First-principles data

crystal	space group	case	theory	remark	result
bare tungsten(110)	-	reaction [C5H4N]* + HfI4 → I* + [C5H4N]HfI3* at a full inhibitor layer of pyridine (bound by pyridine → C5H4N* + ½ H2; 4.7 per nm²), at a gas pressure of 10 Pa, in a 1.48 nm² simulation cell	transition-state theory on r2SCAN+rVV10	not checked against measurements; from a constrained structure, not a true saddle; the product can fall back, so it assumes a further step that takes 1 s; with estimated vibrations	log10(r_net / s⁻¹) per site at 150 °C, competing reactions neglected -26.4; log10(r_net / s⁻¹) per site at 250 °C, competing reactions neglected -24.1; log10(r_net / s⁻¹) per site at 350 °C, competing reactions neglected -22.5
ScCu2	I4/mmm, tetragonal	-	PBEsol + Boltzmann transport	the same calculation in r2SCAN missed its lab check	ρph along the a axis at 295 K 11.2 μΩ·cm; electron-phonon resistivity at 295 K along [001] 13.6 μΩ·cm; average electrical resistivity over crystal directions at 295 K, phonon scattering only 11.9 μΩ·cm
amorphous 1:4:1 indium-gallium-zinc oxide	-	Ga atom (neighbours O at 1.82, 1.86, 1.86 and 1.92 Å; nearest metal Ga at 3.06 Å; 2.2 Å from the defect) at an O vacancy (charge +2; the missing O was bonded to 3 Ga; nearest metals Ga at 2.0 Å, Ga at 2.1 Å, Ga at 2.2 Å, Ga at 2.9 Å and Ga at 3.5 Å)	HSE06 on r2SCAN geometries	such values missed their lab check; a learned potential made the glass; includes a lasting rearrangement of the glass	⁷¹Ga quadrupolar coupling constant C_Q 29.6 MHz; asymmetry ηQ of the quadrupole coupling tensor 0.23
HfO2	Pca21	Si on Hf's site, charge +1, spin 1/2, about C1 symmetry, nucleus: O with 1 Si at 1.87 Å and 2 Hf at 2.10 to 2.23 Å, 2.23 Å from the atom with the most spin	r2SCAN on HSE06 geometries	the electron may be partly the host's own; in a test radical the isotropic part was over 25% off the all-electron value	¹⁷O Fermi contact term -59.5 MHz; anisotropic part b of the ¹⁷O hyperfine interaction (A∥ = a_iso + 2b) -43.8 MHz
CaPd2P2	I4/mmm, tetragonal	orientation-averaged, single crystal, diffuse surface scattering (p = 0)	RPBE + a Boltzmann size-effect model	not checked against measurements; its bulk resistivity comes from a calculation that missed its lab check	square-wire resistivity at 295 K and 5 nm linewidth 56.6 μΩ·cm; square-wire resistivity at 295 K and 10 nm linewidth 41.3 μΩ·cm; square-wire resistivity at 295 K and 20 nm linewidth 33.6 μΩ·cm; square-wire resistivity at 295 K and 50 nm linewidth 29.1 μΩ·cm
gas-phase reaction P(NHMe)3 → P(NHMe)2 + NHMe	-	-	CCSD(T)//PBE0-D3(BJ)	not checked against measurements	BDE at 298 K 322.1 kJ mol⁻¹
amorphous Ga-Zn oxide (Ga:Zn = 1:2)	-	Ga atom (bonded to 4 O; 3.00 Å from the defect) at an O vacancy holding one H (charge +1; as H on metal; the missing O was bonded to 4 Zn; nearest metals Zn at 1.8 Å, Zn at 2.0 Å, Zn at 2.5 Å, Zn at 3.0 Å and Ga at 3.0 Å)	DFT (r2SCAN)	such values missed their lab check; a learned potential made the glass	⁷¹Ga quadrupolar coupling constant C_Q -14.4 MHz; asymmetry ηQ of the quadrupole coupling tensor 0.85
gaseous Zr(NEtMe)3	-	name: tris(ethylmethylamido)zirconium	ωB97M-V//ωB97X-D3(BJ)	-	change in cation energy upon geometry optimization from the neutral structure (cation rearranges) -0.47 eV
N on O's site in amorphous InGaZnO4	-	at an O site originally bonded to Ga at 1.89 Å, Zn at 1.95 Å, In at 2.12 Å, Fermi level at the conduction band minimum, against ½N2 and ½O2	DFT (r2SCAN)	a learned potential made the glass; not checked against measurements, and a related check on crystals missed; a single hole may be bound too weakly; one site in one model	E_form, charge state 0 4.68 eV
ZnTe	F-43m	interstitial C	r2SCAN+rVV10 with HSE06 band edges	a lower state may be missing; such peaks were too low in GaN	PL band maximum ħω_max for radiative capture of a VBM hole in charge state -1 0.86 eV
polar orthorhombic (Pca21) HfO2 with Sc on 3.12% of the cation sites and Ta on 3.12% of the cation sites	-	zero stress, single Hf30ScTaO64 SQS, lowest-energy unconstrained switching path found, 32 f.u. reversed	DFT-PBEsol	not checked against measurements	ferroelectric switching energy barrier 57.7 meV per formula unit
beta-Si3N4	P63/m	Hg on Si's site, net spin 1 μB at charge -3 and 0 μB at charge -4	hybrid DFT (HSE06)	it has rearranged away from the named sites; one charge is never the lowest (negative U); an unsure charge correction; such barriers missed their lab check, and real ones can be far lower	electron capture barrier Eb (classical, CCD, initial charge state q = -3) 0.00 eV; Marcus barrier for electron capture in charge state -3 0.00 eV
indium zinc oxide (amorphous, 5 In per 1 Zn)	-	In atom (bonded to 6 O; to 5 O without the defect; 3.64 Å from the defect) at an O vacancy (charge +2; the missing O was bonded to 3 In and 1 Zn; nearest metals Zn at 2.5 Å, In at 2.6 Å, In at 2.7 Å, In at 2.7 Å and In at 3.0 Å)	DFT (r2SCAN)	not checked against measurements; a learned potential made the glass; without the cell's charged background, about 0.2 eV higher per unit of positive charge; with the core hole its sign may differ	initial-state ΔBE(In 1s) vs. the In mean in the defect-free film 0.20 eV; In 1s binding energy shift without final-state effects, relative to the same atom in the absence of the defect 0.18 eV
α-quartz SiO2	P3221	Hf on Si's site next to a vacancy of O, net spin 0 μB at charge +2 and 1 μB at charge +1, in a metastable form at charge +2	DD-r2SCAN	one charge is never the lowest (negative U); such values missed their lab check	vertical optical emission energy, conduction band to defect, charge +2 before capture 4.08 eV; vertical photoionization energy for electron emission from charge state +1 9.84 eV; Eem for hole capture at q = +1 (vertical, if radiative) 0.74 eV; vertical photoionization energy for hole emission from charge state +2 6.50 eV
gas-phase reaction GaH2(SiH3) → GaH(SiH3) + H	-	-	a collision-limit estimate on r2SCAN-D4//PBE0-D3(BJ)	not checked against measurements	upper limit of log10 k∞ (k∞ in s⁻¹) at 200 °C -18.6; upper limit of log10 k∞ (k∞ in s⁻¹) at 300 °C -12.5; upper limit of log10 k∞ (k∞ in s⁻¹) at 400 °C -8.2
RuCl adsorption on Ru/Si-terminated CsCl-type RuSi(110)	-	-	r2SCAN+rVV10//rev-vdW-DF2	the same calculation in rev-vdW-DF2 missed its lab check	formation energy with Ru(s), HCl(g) and H2(g) as reference states 0.16 eV
clean α-Al2O3(0001) surface	-	surface Al atom (bonded to 3 O, and to N of the adsorbate; 0.3 Å above the adsorbate-free surface's top heavy atom; one of 2 alike) beside reacted ZrCp(NMe2)3 (split into C6H18N3Zr (on Al and O) and C5H5 (on Al)), 0.73 nm⁻² coverage	PBEsol ΔSCF on r2SCAN+rVV10 geometries	its lab check passed, but had no case like this; its calibration, in a metal, may not carry over; other products may be lower	Al 2p3/2 core-electron binding energy (CEBE) from the adsorbate-free substrate's vacuum level on a scale anchored to one measured line 78.06 eV
Zr	P63/mmc	coherent twin boundary on (10-11)	PBEsol on r2SCAN geometries	not checked against measurements	fault energy per unit area 101 mJ/m²
ordered Hf0.5Zr0.5O2	Pc, monoclinic	point defect Mg_Hf, M_tot = 1 μ_B at q = +1, M_tot = 0 μ_B at q = 0, metastable state at q = 0	DD-r2SCAN	the same atoms are lower as another defect; the host also self-traps holes; such values missed their lab check	vertical photoionization energy for hole emission from charge state +1 2.79 eV
In at the Cu/β-Si3N4 coincidence phase boundary, (111) plane of Cu against (0001) plane of β-Si3N4	-	0.50 nm² of interface per solute atom, surface cell ratio 9:1, relative rotation 0°, residual Si3N4 strain -0.3% / -0.3%	DFT (r2SCAN)	not checked against measurements; an idealized interface, with no sites tried inside the Si3N4; the conductor would break within itself first; the fracture surfaces are metastable; includes a transfer of charge that parted faces wouldn't have	free-surface segregation energy of a solute from a substitutional site in bulk Cu to the Si3N4 fracture surface (negative if bound) -0.90 eV
wurtzite ZnO(0001) surface hydroxylated with 5.6 OH/nm² at bridging sites	-	reaction Hf(NMe2)4 → Hf(NMe2)3* + NMe2* (with further changes of bonds; Hf(NMe2)4 = tetrakis(dimethylamido)hafnium), at a gas pressure of 10 Pa, in a 1.08 nm² simulation cell	transition-state theory on HSE06-D3(BJ)//r2SCAN+rVV10	r2SCAN+rVV10 missed its lab check on sticking probabilities; crowded by its periodic images; the polar slab has an unscreened field; the saddle may be that of another motion; with estimated vibrations	log10 γ (γ = reaction probability per collision) at 250 °C 0.0
H transfer from adsorbed H2O to adsorbed acac, giving Hacac* + OH*, on Ru(10-15)	-	Hacac: acetylacetone (enol), acac: acetylacetonate	r2SCAN+rVV10//rev-vdW-DF2	the same calculation in rev-vdW-DF2 missed its lab check	ΔE‡ from the separately adsorbed reactants 0.50 eV
bare molybdenum(110)	-	reaction HexSH → C6H13S* + H* (by S-H scission; HexSH = hexanethiol), at a gas pressure of 10 Pa, in a 1.12 nm² simulation cell	transition-state theory on r2SCAN+rVV10	this method missed its lab check on sticking probabilities; an upper limit; no saddle was found	log10 γ (γ = reaction probability per collision) at 250 °C 0.0
reaction Mo((CH3)3CN)2(N(CH3)2)2(NH)* → Mo((CH3)3CN)2(N(CH3)2)2* + NH* on Mo/N-terminated β-Mo2N(001)	-	-	rev-vdW-DF2	this method puts whole depositions too far uphill	ΔE of reaction with adsorbates at infinite separation -1.46 eV